Formula, Case, Theory, Remark, Result
"indium gallium oxide (amorphous, 2 In per 1 Ga)", "In atom (bonded to 6 O at 2.03 to 2.34 Å), defect-free, quenched sample 4", LAK on r²SCAN geometries, "such values missed their lab check, which had only other elements; a learned potential made the glass; the sign means little, as η is near 1", C_Q(¹¹⁵In) 205 MHz
amorphous In-Zn oxide (In:Zn = 2:1), "In atom (bonded to 4 O; 3.10 Å from the defect) at interstitial H (charge -1; as H on metal; nearest metals Zn at 1.7 Å, In at 2.0 Å, Zn at 2.5 Å, In at 3.1 Å and In at 3.3 Å)", DFT (r2SCAN), "such values missed their lab check, which had only other elements; a learned potential made the glass; usually not the lowest form at this charge; includes a lasting rearrangement of the glass", C_Q(¹¹⁵In) 235 MHz; electric-field-gradient (EFG) asymmetry η 0.85
"amorphous mixed oxide of indium, gallium and zinc in the atomic proportions 3:1:1", "In atom (bonded to 5 O; 2.64 Å from the defect) at interstitial H (charge +1; as a hydroxyl; nearest metals Ga at 2.4 Å, In at 2.6 Å, In at 2.7 Å, Zn at 2.8 Å and In at 3.0 Å)", HSE06 on r²SCAN geometries, "such values missed their lab check, which had only other elements; a learned potential made the glass", C_Q(¹¹⁵In) 292 MHz
amorphous In-Ga-Zn oxide (In:Ga:Zn = 2:3:1), "In atom (bonded to 6 O at 2.14 to 2.21 Å), defect-free, quenched sample 7", r²SCAN with semicore states, "such values missed their lab check, which had only other elements; a learned potential made the glass", C_Q(¹¹⁵In) 102 MHz
"amorphous mixed oxide of indium, gallium and zinc in the atomic proportions 4:1:1", "In atom (bonded to 5 O and 1 H; to 6 O without the defect; 2.00 Å from the defect) at an O vacancy holding one H (charge +1; as H on metal; the missing O was bonded to 3 In; nearest metals In at 2.1 Å, In at 2.2 Å, In at 2.9 Å, In at 3.7 Å and In at 3.7 Å)", LAK on r²SCAN geometries, "such values missed their lab check, which had only other elements; a learned potential made the glass; the sign means little, as η is near 1", C_Q(¹¹⁵In) -135 MHz
"indium zinc oxide (amorphous, 5 In per 1 Zn)", "In atom (bonded to 5 O; 3.96 Å from the defect) at an O vacancy (charge 0; the missing O was bonded to 3 In and 1 Zn; nearest metals In at 2.1 Å, Zn at 2.1 Å, In at 2.1 Å, In at 2.4 Å and In at 3.8 Å)", LAK on r²SCAN geometries, "such values missed their lab check, which had only other elements; a learned potential made the glass; it may ionize in a larger cell", C_Q(¹¹⁵In) -202 MHz
amorphous In-Ga oxide (In:Ga = 3:1), "In atom (bonded to 5 O; 4.00 Å from the defect) at an O vacancy holding two H (charge +2; as one H on metal and a hydroxyl; the missing O was bonded to 3 In and 1 Ga; nearest metals In at 2.1 Å, Ga at 2.2 Å, In at 2.2 Å, In at 2.5 Å and In at 3.4 Å)", HSE06 on r²SCAN geometries, "such values missed their lab check, which had only other elements; a learned potential made the glass", C_Q(¹¹⁵In) 309 MHz
"indium gallium oxide (amorphous, 1 In per 2 Ga)", "In atom (bonded to 5 O; 2.58 Å from the defect) at interstitial H (charge +1; as a hydroxyl; nearest metals Ga at 2.5 Å, In at 2.6 Å, Ga at 2.6 Å, In at 2.7 Å and In at 2.9 Å)", LAK on r²SCAN geometries, "such values missed their lab check, which had only other elements; a learned potential made the glass", C_Q(¹¹⁵In) 218 MHz
"amorphous mixed oxide of indium, gallium and zinc in the atomic proportions 3:2:1", "In atom (bonded to 6 O; 3.19 Å from the defect) at an O vacancy holding one H (charge +1; as H on metal; the missing O was bonded to 1 Ga and 3 Zn; nearest metals Ga at 1.8 Å, Zn at 2.1 Å, Zn at 2.4 Å, Zn at 2.5 Å and In at 3.2 Å)", HSE06 on r²SCAN geometries, "such values missed their lab check, which had only other elements; a learned potential made the glass", C_Q(¹¹⁵In) 271 MHz
"indium zinc oxide (amorphous, 1 In per 2 Zn)", "In atom (bonded to 5 O; 3.18 Å from the defect) at an O vacancy holding two H (charge +2; as one H on metal and a hydroxyl; the missing O was bonded to 2 In and 1 Zn; nearest metals Zn at 1.9 Å, In at 2.0 Å, In at 2.0 Å, In at 3.2 Å and Zn at 3.9 Å)", LAK on r²SCAN geometries, "such values missed their lab check, which had only other elements; a learned potential made the glass", C_Q(¹¹⁵In) -183 MHz
amorphous-phase In2O3, "In atom (bonded to 5 O; 2.64 Å from the defect) at interstitial H (charge -1; as a hydroxyl; nearest metals In at 2.6 Å, In at 2.7 Å, In at 2.9 Å, In at 3.2 Å and In at 3.2 Å)", HSE06 on r²SCAN geometries, "such values missed their lab check, which had only other elements; a learned potential made the glass; metals trap two of the electrons, and in HSE06 such forms are almost never as stable as charge +1; includes a lasting rearrangement of the glass", C_Q(¹¹⁵In) 381 MHz
"indium gallium oxide (amorphous, 1 In per 1 Ga)", "In atom (bonded to 5 O; 2.75 Å from the defect) at interstitial H (charge +1; as a hydroxyl; nearest metals Ga at 2.3 Å, Ga at 2.5 Å, In at 2.7 Å, In at 2.8 Å and Ga at 3.3 Å)", HSE06 on r²SCAN geometries, "such values missed their lab check, which had only other elements; a learned potential made the glass; includes a lasting rearrangement of the glass", C_Q(¹¹⁵In) 135 MHz
amorphous In-Ga-Zn oxide (In:Ga:Zn = 10:1:1), "In atom (bonded to 5 O; 3.59 Å from the defect) at an O vacancy (charge +2; the missing O was bonded to 4 In; nearest metals In at 2.1 Å, In at 2.4 Å, In at 2.4 Å, In at 2.7 Å and In at 3.6 Å)", HSE06 on r²SCAN geometries, "such values missed their lab check, which had only other elements; a learned potential made the glass; the sign means little, as η is near 1", C_Q(¹¹⁵In) -128 MHz
amorphous In-Ga-Zn oxide (In:Ga:Zn = 5:1:3), "In atom (bonded to 6 O; 3.87 Å from the defect) at interstitial H (charge -1; as H on metal; nearest metals In at 2.0 Å, In at 2.0 Å, Zn at 2.6 Å, Zn at 3.0 Å and Ga at 3.2 Å)", DFT (r2SCAN), "such values missed their lab check, which had only other elements; a learned potential made the glass; usually not the lowest form at this charge", C_Q(¹¹⁵In) 105 MHz; electric-field-gradient (EFG) asymmetry η 0.18
"amorphous mixed oxide of indium, gallium and zinc in the atomic proportions 2:1:2", "In atom (neighbours O at 2.11, 2.14, 2.20, 2.23 and 2.37 Å; H at 1.92 Å; nearest metal Zn at 2.96 Å; 1.92 Å from the defect) at an O vacancy holding one H (charge -1; as H on metal; the missing O was bonded to 3 In and 1 Ga; nearest metals Ga at 1.8 Å, In at 2.2 Å, In at 2.4 Å, In at 2.5 Å and Ga at 3.4 Å)", LAK on r²SCAN geometries, "such values missed their lab check, which had only other elements; a learned potential made the glass; it may ionize in a larger cell; metals trap two of the electrons, and in HSE06 such forms are almost never as stable as charge +1", C_Q(¹¹⁵In) 223 MHz; electric-field-gradient (EFG) asymmetry η 0.34
"amorphous mixed oxide of indium, gallium and zinc in the atomic proportions 2:1:3", "In atom (with a share of the trapped electrons; neighbours O at 2.16, 2.17 and 2.19 Å; nearest metal Zn at 2.62 Å; 4.66 Å from the defect) at interstitial H (charge -1; as a hydroxyl; nearest metals Zn at 2.1 Å, Zn at 2.3 Å, Zn at 2.4 Å, In at 2.5 Å and In at 2.7 Å)", LAK on r²SCAN geometries, "such values missed their lab check, which had only other elements; a learned potential made the glass; the structure isn't a minimum in HSE06; metals trap two of the electrons, and in HSE06 such forms are almost never as stable as charge +1; includes a lasting rearrangement of the glass", C_Q(¹¹⁵In) -322 MHz; electric-field-gradient (EFG) asymmetry η 0.34